low-density amorphous InGaZnO<sub>4</sub> (5.53 g/cm³), O atom (bonded to 1 In, 2 Ga and 1 Zn; 3.62 Å from the defect) at interstitial H (charge +1; as a hydroxyl; nearest metals In at 2.6 Å, Ga at 2.6 Å, In at 3.0 Å, Ga at 3.0 Å and Zn at 3.5 Å) by r2SCAN (remark: not checked against measurements; a learned potential made the glass; includes a lasting rearrangement of the glass; without the cell's charged background, about 0.2 eV higher per unit of positive charge; with the core hole its sign may differ) → initial-state O 1s binding-energy shift (relative to its element's mean in the defect-free film) 0.27 eV, initial-state O 1s binding-energy shift (relative to the same atom without the defect) -0.48 eV